First-principles data

TiSi2 [Cmcm], 0.2 at.% excess Si
functional: RPBE + transition-state theory with r2SCAN vibrations
remark: the same calculation in r2SCAN missed its lab check on diffusion in compounds; leaves out a mechanism that could be faster; a lower path may exist
activation energy for net-transport (not tracer) diffusion of Si along the a axis at 300 °C: 2.01 eV
log10 D_Si (cm²/s) at 100 °C, ∥ a, net transport, not tracer: -27.2
log10 D_Si (cm²/s) at 300 °C, ∥ a, net transport, not tracer: -17.8
log10 D_Si (cm²/s) at 400 °C, ∥ a, net transport, not tracer: -15.1